single oxygen vacancy near the interface between (100)-oriented orthorhombic Hf0.5Zr0.5O2 and the amorphous Al2O3 beneath it, distance to interface 1 = 5.1 Å, in a-Al2O3, Al coordination number 3 by r²SCAN (remark: one site in one model; a metastable level in HSE06; the same calculation in HSE06 missed its lab check) -> Et − EV (+1/0, o-Hf0.5Zr0.5O2) 3.50 eV
O vacancy with 2 Al in place of Hf and Zr beside it near the interface of orthorhombic Hf0.5Zr0.5O2(100) on amorphous SiO2, 0.3 Å from interface 1, on the orthorhombic Hf0.5Zr0.5O2 side by HISS (remark: one site in one model; involves a charge at which the stack's own anions bond to each other; the same calculation in HSE06 missed its lab check) -> Et − EV (+2/0, o-Hf0.5Zr0.5O2) 2.09 eV